- KLaZrO4 [P4/nmm], on the lattice of KLaTiO4: HSE calculated smallest direct gap 4.979 eV
- PbWSe4 [I41/a]: r2SCAN+rVV10 elastic tensor component C13 30.00 GPa, elastic tensor component C33 33.37 GPa, elastic tensor component C44 5.53 GPa, Poisson's ratio (Hill) 0.397, polycrystalline longitudinal elastic wave velocity v_l 2.602 km/s, transverse sound velocity v_t of the polycrystalline aggregate 1.076 km/s